Simulation summary

formula, space group, system, functional, remark, result
Mo5TiN6, "I4/mmm, no. 139", -, LDA, doubtful: it includes the strain energy of another functional's geometry, excess enthalpy over a mechanical mixture of Pm-3m MoN and Pm-3m TiN -34.76 meV atom⁻¹
BiCuO3, -, "thin film exposing the (100) face, ~10 Å thick, indexed on the ordered crystal's axes, outermost Bi replaced by P", PBEsol, -, vacuum work function 6.55 eV